DFT results

PBEsol ΔSCF on r2SCAN geometries predicts that a pair made of a substitutional Ge impurity and Cu at an interstitial site (Ge_Si–Cuᵢ) in c-Si (charge +1, atom: Cu with 9 Si at 2.41 to 2.76 Å and 1 Ge at 2.78 Å, part of the defect) (remark: such values missed their lab check, which had only other elements; one k-point can split like atoms by about 0.3 eV) has a ΔE_B(Cu 2p) relative to Cu_i (q = +1) of -0.04 eV. r2SCAN ΔSCF gives a pair made of N replacing O and an O vacancy (N_O–V_O) in cuprite (Cu₂O) (charge -1, atom: Cu with 1 O at 1.95 Å and 3 Cu at 2.44 Å, 1.4 Å from the defect) (remark: such values missed their lab check, which had only other elements) a Cu 2p core-level shift relative to the perfect crystal of -0.57 eV, an initial-state contribution to the Cu 2p core-level shift relative to the perfect crystal of -0.62 eV and a final-state relaxation contribution to the Cu 2p BE shift from the perfect-lattice value of 0.05 eV. PBEsol ΔSCF on r2SCAN geometries predicts that Cu at an interstitial site (Cuᵢ) in α-Al₂O₃ (R3̄c, no. 167) (charge +1, atom: Cu with 6 O at 2.06 Å and 2 Al at 2.18 to 2.19 Å, part of the defect) (remark: such values missed their lab check, which had only other elements) has a Cu 2p core-level binding energy shift relative to substitutional Cu on the Al site in charge state -2 of 2.71 eV.